A neutral As atom on Si's site in 4H-SiC(11-20) with hydrogen surface termination (1.07 nm² cell) was studied in HSE06-D3(BJ)//r2SCAN+rVV10 (remark: r2SCAN+rVV10 missed its lab check; its electronic state is in doubt), where its segregation energy from the fifth atomic layer to the surface layer, negative if favorable equals -0.84 eV, its segregation energy from the fifth atomic layer to the second atomic layer (negative if favourable) equals 0.11 eV, its ΔE<sub>seg</sub> from layer 5 to layer 3 (negative = favourable) equals 0.05 eV, its segregation energy from the fifth atomic layer to the fourth atomic layer (negative if favourable) equals 0.00 eV and its segregation energy from the fifth atomic layer to the top atomic layer, with that site's H gone to the gas as ½ H2 (negative if favourable) equals -2.55 eV. Within r2SCAN+rVV10, a neutral Si atom on In's site in bare InP(111)A-(2×2) (1.80 nm² cell) (remark: this method missed its lab check; may include the trapping of the dopant's carrier) is found to have a surface segregation energy from the fifth atomic layer (negative if favorable) of -0.44 eV and a segregation energy, E(atomic layer 3) − E(atomic layer 5) of -0.35 eV.